DFT results

Compound; Space group; System; Theory; Remark; ΔEf [eV]
FrOsF₆; R3̄, rhombohedral; neutral vacancy on the F sublattice (V_F), 24-atom host supercell, chemical potentials taken from the elemental phases; BEEF-vdW; doubtful: it includes the strain energy of another functional's geometry; 4.0
YCuMnGe₂; I4̄m2, tetragonal; neutral vacancy on the Ge sublattice (V_Ge), 25-atom host supercell, chemical potentials taken from the elemental phases; DFT-HSE06; doubtful: it includes the strain energy of another functional's geometry; 1.1
Ga₈PAs₄Sb₃; Cm, monoclinic; neutral vacancy on the As sublattice (V_As) (site 4 of 4), 32-atom host supercell, chemical potentials taken from the elemental phases; r2SCAN-L; doubtful: it includes the strain energy of another functional's geometry; 2.9
YZr₂Zn; P4mm, tetragonal; neutral vacancy on the Y sublattice (V_Y), 32-atom host supercell, chemical potentials taken from the elemental phases; DFT-HSE06; doubtful: it includes the strain energy of another functional's geometry; 1.4